Calculated properties

* BaAu2Ga [#59]: DFT (r2SCAN) real part of the relative permittivity at 633 nm -5.2, optical dielectric constant (imaginary part, 633 nm) 11
* YMg2Zn10 [#69]: DFT (r2SCAN) real part of the relative permittivity at 633 nm -15, optical dielectric constant (imaginary part, 633 nm) 36
* Ca5Au6In [Immm]: DFT (r2SCAN) real part of the relative permittivity at 633 nm -11, optical dielectric constant (imaginary part, 633 nm) 9.7
* TiGaAl [#141]: DFT (r2SCAN) real part of the relative permittivity at 633 nm 2.5, optical dielectric constant (imaginary part, 633 nm) 22
* YIr [#62]: DFT (r2SCAN) real part of the relative permittivity at 633 nm 1.2, optical dielectric constant (imaginary part, 633 nm) 27
* Sr2Ag4AuGa3 [#115]: DFT (r2SCAN) real part of the relative permittivity at 633 nm -13, optical dielectric constant (imaginary part, 633 nm) 12
* BaCd2F7 [#139]: DFT (r2SCAN) real part of the relative permittivity at 633 nm 1.3, optical dielectric constant (imaginary part, 633 nm) 0.31
* SrLa3Mn4O12 [#229]: r2SCAN+U real part of the relative permittivity at 633 nm 0.46, optical dielectric constant (imaginary part, 633 nm) 3.5
* Y3Au4Zn2 [Amm2]: DFT (r2SCAN) real part of the relative permittivity at 633 nm 2.4, optical dielectric constant (imaginary part, 633 nm) 15
* PtCuAu2 [#99]: DFT (r2SCAN) real part of the relative permittivity at 633 nm -11, optical dielectric constant (imaginary part, 633 nm) 16
* La4PtSe2S [#10]: r2SCAN+rVV10 real part of the relative permittivity at 633 nm -0.76, optical dielectric constant (imaginary part, 633 nm) 4.5
* Pd8Ga2P [#123]: DFT (r2SCAN) real part of the relative permittivity at 633 nm -8.1, optical dielectric constant (imaginary part, 633 nm) 30
* Y2Pt6GaB [#166]: DFT (r2SCAN) real part of the relative permittivity at 633 nm 3.6, optical dielectric constant (imaginary part, 633 nm) 24
* HfZr2As2 [#127]: DFT (r2SCAN) real part of the relative permittivity at 633 nm 1.6, optical dielectric constant (imaginary part, 633 nm) 16
* UPuFeIr [F-43m]: DFT (r2SCAN) real part of the relative permittivity at 633 nm -3.0, optical dielectric constant (imaginary part, 633 nm) 51
* LiCo5Al6 [#65]: DFT (r2SCAN) real part of the relative permittivity at 633 nm -3.0, optical dielectric constant (imaginary part, 633 nm) 14
* HfRh [#221]: DFT (r2SCAN) real part of the relative permittivity at 633 nm -5.5, optical dielectric constant (imaginary part, 633 nm) 5.7
* Ag2Au3S3 [C2]: r2SCAN+rVV10 real part of the relative permittivity at 633 nm 7.7, optical dielectric constant (imaginary part, 633 nm) 3.1
* HfTaAlC [#187]: DFT (r2SCAN) real part of the relative permittivity at 633 nm 2.8, optical dielectric constant (imaginary part, 633 nm) 15
* FeRuRhSn [#216]: DFT (r2SCAN) real part of the relative permittivity at 633 nm 8.4, optical dielectric constant (imaginary part, 633 nm) 27
* CaLa3Bi4 [#221]: r2SCAN+rVV10 real part of the relative permittivity at 633 nm 6.6, optical dielectric constant (imaginary part, 633 nm) 7.8
* LaAuBi [R-3m]: r2SCAN+rVV10 real part of the relative permittivity at 633 nm 4.3, optical dielectric constant (imaginary part, 633 nm) 12
* La3Au2Zn [#65]: DFT (r2SCAN) real part of the relative permittivity at 633 nm -6.1, optical dielectric constant (imaginary part, 633 nm) 19
* Hf5NbSi4 [#83]: DFT (r2SCAN) real part of the relative permittivity at 633 nm 3.8, optical dielectric constant (imaginary part, 633 nm) 18